- hexagonal SrRh6As4 [P-6m2], Bi substituting for As (BiAs) (9-fold site), 1 in 12: optB86b-vdW near-Fermi-level density of states (DOS, window half-width ≈ 0.4 eV) 0.496 states/eV per atom
- tetragonal ZrNi2Si2 [I4/mmm], vanadium substituting for Si, 1 in 10: HSE06 hybrid DFT energy of substitution 3.06 eV
- Mg2CuNiGe2 [Ibam]: DFT (PBEsol) heat of formation -0.29 eV per atom
- orthorhombic InAl2NP2 [Imm2]: SevenNet-0 (machine-learned potential) bulk elastic modulus 88 GPa
- tetragonal WCo2Ni [P4/mmm], Pd substituting for Ni (PdNi), 1 in 8: HSE06 hybrid DFT (remark: doubtful: the average over energy may be far from the value at the Fermi level itself, and can even change the other way) near-Fermi-level density of states (DOS, window half-width ≈ 0.4 eV) 0.440 states/eV per atom
- Al2AsSb [Amm2]: N12-SX calculated band gap 0.00 eV
- triclinic Ni3Fe2Pt [P1]: BEEF-vdW near-Fermi-level density of states (DOS, window half-width ≈ 0.4 eV) 0.969 states/eV per atom, near-EF spin polarization -59.47 %, largest local magnetic moment (spin contribution) 2.794 μ_B
- trigonal SrSnF6 [P312], neutral interstitial Li atom (Li_{i}), 24-atom cell, from the pure elements: HSE06 hybrid DFT (remark: doubtful: it includes the strain energy of another functional's geometry) defect formation energy -0.70 eV
- La4GaSb [C2/c], (100) surface, 12.3 Å film: r2SCAN+SOC vacuum work function 2.62 eV
- NbCrGaC [P63mc], B substituting for C, 1 in 8: rev-vdW-DF2 near-Fermi-level density of states (DOS, window half-width ≈ 0.4 eV) 0.679 states/eV per atom
- VMnFeCo [F-43m], (110) surface, 4.0 Å film: r2SCAN meta-GGA (remark: doubtful) vacuum work function 4.55 eV
- HfCuSn [P31m]: DFT (PBEsol) near-Fermi-level density of states (DOS, window half-width ≈ 0.4 eV) 0.451 states/eV per atom
- trigonal BaSrAg2P2 [P-3m1], Ge substituting for P (GeP), 1 in 8: PBEsol+D3 (remark: doubtful: it includes the strain energy of another functional's geometry) energy of substitution 1.18 eV
- tetragonal La2Ni3Zn5 [P-4m2], neutral vacancy on the Ni sublattice (VNi) (4-fold site), 30-atom cell: r2SCAN meta-GGA near-Fermi-level density of states (DOS, window half-width ≈ 0.4 eV) 0.578 states/eV per atom
- tetragonal NbCu2Zn3(110) [P4/mmm], 8.0 Å film: HSE06 hybrid DFT near-Fermi-level density of states (DOS, window half-width ≈ 0.2 eV) 0.360 states/eV per atom
- hexagonal BaPtCu [P-6m2]: rMS-RPBEl near-Fermi-level density of states (DOS, window half-width ≈ 0.4 eV) 0.422 states/eV per atom